Simulation summary

formula, case, functional, remark, isotropic ⁴⁷Ti hyperfine coupling a [MHz], axial ⁴⁷Ti hyperfine coupling b (A∥ = a + 2b) [MHz], quadrupole coupling eQVzz/h of ⁴⁷Ti [MHz], field-gradient asymmetry η, net spin on the atom (in its Voronoi cell) [electrons], net p spin on the atom (in its PAW sphere) [electrons]
rutile (TiO2), "Ti-site vacancy, charge -1, spin 1/2, about C1 symmetry, nucleus: Ti with 6 O at 1.77 to 2.14 Å, 2.88 Å from the atom with the most spin", HSE06, this charge is never the stable one; the state is in doubt, 1.80, -0.17, -35.0, 0.49, -0.001, -0.001